DFT results

Zn₂K₃F₇ (No. 139), for T = 300 K by r²SCAN => phonon frequency below which 50% of the heat is carried for a grain size of 100 nm 78 cm⁻¹, phonon frequency below which 90% of the heat is carried for a grain size of 100 nm 289 cm⁻¹
AgPdF4 (C2/m), at 300 K by r²SCAN => phonon frequency below which 50% of the heat is carried for a grain size of 100 nm 54 cm⁻¹, phonon frequency below which 90% of the heat is carried for a grain size of 100 nm 215 cm⁻¹
CdAsP (No. 24), for T = 600 K by r²SCAN => phonon frequency below which 50% of the heat is carried for a grain size of 100 nm 46 cm⁻¹, phonon frequency below which 90% of the heat is carried for a grain size of 100 nm 106 cm⁻¹
MnNaCl₃ (No. 148), for T = 300 K by r²SCAN+U => phonon frequency below which 50% of the heat is carried for a grain size of 100 nm 48 cm⁻¹, phonon frequency below which 90% of the heat is carried for a grain size of 100 nm 134 cm⁻¹
Ga₄MnMgSe₈ (No. 5), for T = 600 K by r²SCAN+rVV10 => phonon frequency below which 50% of the heat is carried for a grain size of 100 nm 41 cm⁻¹, phonon frequency below which 90% of the heat is carried for a grain size of 100 nm 88 cm⁻¹
FeThAsN (No. 129), for T = 300 K by r²SCAN => phonon frequency below which 50% of the heat is carried for a grain size of 100 nm 84 cm⁻¹, phonon frequency below which 90% of the heat is carried for a grain size of 100 nm 423 cm⁻¹
GaInZn₃O₆ (No. 160), for T = 300 K by r²SCAN => phonon frequency below which 50% of the heat is carried for a grain size of 100 nm 101 cm⁻¹, phonon frequency below which 90% of the heat is carried for a grain size of 100 nm 208 cm⁻¹
PtLi₈O₆ (No. 148), for T = 300 K by r²SCAN => phonon frequency below which 50% of the heat is carried for a grain size of 100 nm 83 cm⁻¹, phonon frequency below which 90% of the heat is carried for a grain size of 100 nm 311 cm⁻¹
Sn₂Zn₃O₇ (No. 36), for T = 300 K by r²SCAN => phonon frequency below which 50% of the heat is carried for a grain size of 100 nm 72 cm⁻¹, phonon frequency below which 90% of the heat is carried for a grain size of 100 nm 223 cm⁻¹
ZnLi₂SiO₄ (No. 31), for T = 600 K by r²SCAN => phonon frequency below which 50% of the heat is carried for a grain size of 100 nm 88 cm⁻¹, phonon frequency below which 90% of the heat is carried for a grain size of 100 nm 237 cm⁻¹
SnPtSe₄ (No. 12), for T = 600 K by r²SCAN+rVV10 => phonon frequency below which 50% of the heat is carried for a grain size of 100 nm 63 cm⁻¹, phonon frequency below which 90% of the heat is carried for a grain size of 100 nm 115 cm⁻¹
Cr₂CaSrO₈ (No. 119), for T = 300 K by r²SCAN => phonon frequency below which 50% of the heat is carried for a grain size of 100 nm 61 cm⁻¹, phonon frequency below which 90% of the heat is carried for a grain size of 100 nm 163 cm⁻¹
V₃Mg₂O₈ (No. 12), for T = 600 K by r²SCAN+U => phonon frequency below which 50% of the heat is carried for a grain size of 100 nm 96 cm⁻¹, phonon frequency below which 90% of the heat is carried for a grain size of 100 nm 301 cm⁻¹
Al2S3 (R-3c), at 600 K by r²SCAN => phonon frequency below which 50% of the heat is carried for a grain size of 100 nm 132 cm⁻¹, phonon frequency below which 90% of the heat is carried for a grain size of 100 nm 289 cm⁻¹
CuLaBaS₃ (No. 62), for T = 300 K by r²SCAN+rVV10 => phonon frequency below which 50% of the heat is carried for a grain size of 100 nm 51 cm⁻¹, phonon frequency below which 90% of the heat is carried for a grain size of 100 nm 122 cm⁻¹
HfO₂ (No. 31), for T = 600 K by r²SCAN => phonon frequency below which 50% of the heat is carried for a grain size of 100 nm 107 cm⁻¹, phonon frequency below which 90% of the heat is carried for a grain size of 100 nm 402 cm⁻¹
Ba3NiNb2O9 (P-3m1), at 600 K by r²SCAN+U => phonon frequency below which 50% of the heat is carried for a grain size of 100 nm 80 cm⁻¹, phonon frequency below which 90% of the heat is carried for a grain size of 100 nm 322 cm⁻¹
NbTaO₅ (No. 9), for T = 300 K by r²SCAN => phonon frequency below which 50% of the heat is carried for a grain size of 100 nm 77 cm⁻¹, phonon frequency below which 90% of the heat is carried for a grain size of 100 nm 252 cm⁻¹
ilmenite MnCoO₃, for T = 300 K by r²SCAN+U => phonon frequency below which 50% of the heat is carried for a grain size of 100 nm 119 cm⁻¹, phonon frequency below which 90% of the heat is carried for a grain size of 100 nm 260 cm⁻¹
pyrochlore Ru₂Yb₂O₇, for T = 300 K by r²SCAN => phonon frequency below which 50% of the heat is carried for a grain size of 100 nm 60 cm⁻¹, phonon frequency below which 90% of the heat is carried for a grain size of 100 nm 267 cm⁻¹
VOF (No. 4), for T = 600 K by r²SCAN+U => phonon frequency below which 50% of the heat is carried for a grain size of 100 nm 118 cm⁻¹, phonon frequency below which 90% of the heat is carried for a grain size of 100 nm 246 cm⁻¹
BaNiP₂O₈ (No. 147), for T = 600 K by r²SCAN+U => phonon frequency below which 50% of the heat is carried for a grain size of 100 nm 98 cm⁻¹, phonon frequency below which 90% of the heat is carried for a grain size of 100 nm 427 cm⁻¹
Mg3V2O8 (R-3m), at 300 K by r²SCAN => phonon frequency below which 50% of the heat is carried for a grain size of 100 nm 118 cm⁻¹, phonon frequency below which 90% of the heat is carried for a grain size of 100 nm 319 cm⁻¹
SnBeAg₂Se₄ (No. 121), for T = 300 K by r²SCAN+rVV10 => phonon frequency below which 50% of the heat is carried for a grain size of 100 nm 47 cm⁻¹, phonon frequency below which 90% of the heat is carried for a grain size of 100 nm 86 cm⁻¹